Simulation summary

Within r2SCAN on r2SCAN+rVV10 geometries, a C atom (in C6H10; bonded to 3 H and C; one of 2 alike) of reacted 3-hexyne (inserted into a surface Si-O bond) on dried amorphous SiO2 surface with strained, exposed Si and a free OH density of 1.4 nm⁻² (coverage 0.69 per nm²) (remark: one small patch, and a learned potential made the glass; the surface is metastable, as it has a lower form; other products may be lower) is found to have a Bader charge of C (ground state) of 0.09 e, a Bader charge of C (with the core hole, counting its charge) of -1.10 e and an adsorbate's gain of Bader electrons with the core hole (which overstates the charge transfer) of 0.12.